Calculated properties

compound & symmetry & functional & result \\
\hline
inverse spinel NiGa2O4 & Imma, no. 74 & Boltzmann equation in r2SCAN+U & share of the lattice thermal conductivity that is tunnelling between modes at 300 K by the Boltzmann equation in r2SCAN+U 1.24 %; mean width of the phonons, as a share of their frequency, in r2SCAN+U at 300 K 1.1 % \\
ordered K0.5Na0.5NiO2 & C2/m, no. 12 & Boltzmann equation in r2SCAN+U & share of the lattice thermal conductivity that is tunnelling between modes at 300 K by the Boltzmann equation in r2SCAN+U 2.00 %; mean width of the phonons, as a share of their frequency, at 300 K by the Boltzmann equation in r2SCAN+U 1.90 % \\
NaAgCu2O4 & P-1, no. 2 & Boltzmann equation in r2SCAN+U & share of the lattice thermal conductivity that is tunnelling between modes at 300 K by the Boltzmann equation in r2SCAN+U 2.16 %; mean width of the phonons, as a share of their frequency, in r2SCAN+U at 300 K 1.5 % \\
MnSnGeO6 & P42nm & Boltzmann equation in r2SCAN+U & share of the lattice thermal conductivity that is tunnelling between modes at 300 K by the Boltzmann equation in r2SCAN+U 1.67 %; mean width of the phonons, as a share of their frequency, at 300 K by the Boltzmann equation in r2SCAN+U 0.88 % \\
KCuO2 & Immm & Boltzmann equation in r2SCAN+U & share of the lattice thermal conductivity that is tunnelling between modes at 300 K by the Boltzmann equation in r2SCAN+U 4.33 %; ratio of the lattice thermal conductivity in r2SCAN+U at 300 K in the best direction to that in the worst 5.9; lattice thermal conductivity in r2SCAN+U at 300 K in the worst direction 2.10 W/(m K); mean width of the phonons, as a share of their frequency, in r2SCAN+U at 300 K 2.6 %; mean lattice thermal conductivity at 300 K by the Boltzmann equation in r2SCAN+U 5.93 W/(m K) \\
NiPtO3 & P21/c & Boltzmann equation in r2SCAN+U & share of the lattice thermal conductivity that is tunnelling between modes at 300 K by the Boltzmann equation in r2SCAN+U 1.03 %; mean width of the phonons, as a share of their frequency, at 300 K by the Boltzmann equation in r2SCAN+U 0.74 % \\
AgFeV2O7 & P-1, no. 2 & Boltzmann equation in r2SCAN+U & share of the lattice thermal conductivity that is tunnelling between modes at 300 K by the Boltzmann equation in r2SCAN+U 36.52 %; mean width of the phonons, as a share of their frequency, at 300 K by the Boltzmann equation in r2SCAN+U 4.44 % \\
Cs7Cu7O12(O2)2 & Cmcm, no. 63 & Boltzmann equation in r2SCAN+U & share of the lattice thermal conductivity that is tunnelling between modes at 300 K by the Boltzmann equation in r2SCAN+U 44.62 %; mean width of the phonons, as a share of their frequency, at 300 K by the Boltzmann equation in r2SCAN+U 6.44 %; mean lattice thermal conductivity in r2SCAN+U at 300 K 0.54 W/(m K) \\
Ag4Mn3O8 & R-3m, no. 166 & Boltzmann equation in r2SCAN+U & share of the lattice thermal conductivity that is tunnelling between modes at 300 K by the Boltzmann equation in r2SCAN+U 2.82 %; mean width of the phonons, as a share of their frequency, at 300 K by the Boltzmann equation in r2SCAN+U 0.88 % \\
Mg3VO4 & R-3m & Boltzmann equation in r2SCAN+U & share of the lattice thermal conductivity that is tunnelling between modes at 300 K by the Boltzmann equation in r2SCAN+U 1.17 %; mean width of the phonons, as a share of their frequency, at 300 K by the Boltzmann equation in r2SCAN+U 0.63 % \\
Rh2WO6 & P321 & Boltzmann equation in r2SCAN+U & share of the lattice thermal conductivity that is tunnelling between modes at 300 K by the Boltzmann equation in r2SCAN+U 2.00 %; ratio of the best direction's lattice thermal conductivity to the worst's at 300 K by the Boltzmann equation in r2SCAN+U 1.47; lattice thermal conductivity in its worst direction at 300 K by the Boltzmann equation in r2SCAN+U 13.34 W/(m K); mean width of the phonons, as a share of their frequency, at 300 K by the Boltzmann equation in r2SCAN+U 0.70 %; mean lattice thermal conductivity in r2SCAN+U at 300 K 15.4 W/(m K) \\
GeVO4 & I4_1md, no. 109 & Boltzmann equation in r2SCAN+U & share of the lattice thermal conductivity that is tunnelling between modes at 300 K by the Boltzmann equation in r2SCAN+U 3.48 %; mean width of the phonons, as a share of their frequency, in r2SCAN+U at 300 K 1.5 % \\
NiS2O6F2 & P-3, no. 147 & Boltzmann equation in r2SCAN+U+rVV10 & share of the lattice thermal conductivity that is tunnelling between modes at 300 K by the Boltzmann equation in r2SCAN+U 8.66 %; mean width of the phonons, as a share of their frequency, at 300 K by the Boltzmann equation in r2SCAN+U 2.96 % \\
NaFePtO4 & P2_1/c, no. 14 & Boltzmann equation in r2SCAN+U & share of the lattice thermal conductivity that is tunnelling between modes at 300 K by the Boltzmann equation in r2SCAN+U 6.07 %; mean width of the phonons, as a share of their frequency, in r2SCAN+U at 300 K 1.3 % \\
FeS2O6 & P-1, no. 2 & Boltzmann equation in r2SCAN+U & share of the lattice thermal conductivity that is tunnelling between modes at 300 K by the Boltzmann equation in r2SCAN+U 15.05 %; mean width of the phonons, as a share of their frequency, in r2SCAN+U at 300 K 3.8 % \\
MgMnTi2O6 & R3, no. 146 & Boltzmann equation in r2SCAN+U & share of the lattice thermal conductivity that is tunnelling between modes at 300 K by the Boltzmann equation in r2SCAN+U 5.97 %; mean width of the phonons, as a share of their frequency, at 300 K by the Boltzmann equation in r2SCAN+U 2.17 % \\